{"formula": "Ag2 Eu1 S4 Si1", "sg": "I222", "xc": "r2SCAN shifted to the HSE06 gap", "calculated absorption onset relative to the band gap [eV]": 0.67, "threshold energy for direct absorption of 10 per micrometer [eV]": 3.87, "direct absorption coefficient at 589 nm [per μm]": 0.32, "photovoltaic efficiency limit of a 0.5 μm film from direct optical transitions [%]": 12.5}
{"formula": "silicon ditelluride", "sg": "P21/c", "xc": "r2SCAN+rVV10 shifted to the HSE06 gap", "calculated absorption onset relative to the band gap [eV]": 0.45, "threshold energy for direct absorption of 10 per micrometer [eV]": 2.38, "direct absorption coefficient at 589 nm [per μm]": 2.7, "photovoltaic efficiency limit of a 0.5 μm film from direct optical transitions [%]": 18.9}